Calculated properties

| compound | space group | system | functional | remark | highest phonon wavenumber at q = 0 (without LO–TO splitting) [cm⁻¹] |
|---|---|---|---|---|---|
| Pd5FeV2 | I4/mmm, No. 139 | on the lattice of Co2FePd5 | DFT (PBEsol) | without LO-TO splitting | 285 |
| Pb2GeS2Se | I4/mmm | - | DFT (PBEsol) | without LO-TO splitting | 164 |
| ZrCu2Cl6 | R-3, No. 148 | - | rVV10 | without LO-TO splitting | 308 |
| CuNa4KO2Se | P4/mmm, No. 123 | -3% uniaxial strain along [001] | N12 | without LO-TO splitting | 689 |
| SrLiP | P-6m2, No. 187 | +2.4% biaxial strain in the (11-20) plane, other dimensions held | r2SCAN meta-GGA | without LO-TO splitting | 411 |
| WH | P63/mmc, No. 194 | -3% biaxial strain in the (0001) plane | HISS+SOC | without LO-TO splitting | 1129 |
| Ta2O5 | Pmmn, No. 59 | +1.5% uniaxial strain along [010] | DFT (PBEsol) | without LO-TO splitting | 967 |
| FrK2F3 | P-3m1 | +2.4% uniaxial strain along [0001] | HSE06 hybrid DFT | without LO-TO splitting | 264 |
| ordered Ba0.5Sr0.25Ca0.25 | F-43m, No. 216 | - | HSE06 hybrid DFT | without LO-TO splitting | 108 |
| Cr7Mo | I4/mmm, No. 139 | +1% biaxial strain in the (001) plane | HSE06 hybrid DFT | without LO-TO splitting | 363 |
| Li2MgSiTe4 | I-42m, No. 121 | -2% uniaxial strain along [100] | DFT (PBEsol) | without LO-TO splitting | 383 |
| SrBaSeTe | R3m, No. 160 | - | WC | without LO-TO splitting | 146 |
| ordered In0.8Al0.2N | Imm2, No. 44 | +2.4% uniaxial strain along [010] | r2SCAN meta-GGA | without LO-TO splitting | 667 |
| ordered MnIn0.5Ga0.5 | P4/mmm, No. 123 | - | PET-OMat-S (machine-learned potential) | without LO-TO splitting | 227 |
| TiCuAl2 | Fm-3m | - | PET-OMat-S (machine-learned potential) | without LO-TO splitting | 327 |
| Al2SrO4 | Pnma, No. 62 | - | r2SCAN meta-GGA | without LO-TO splitting | 775 |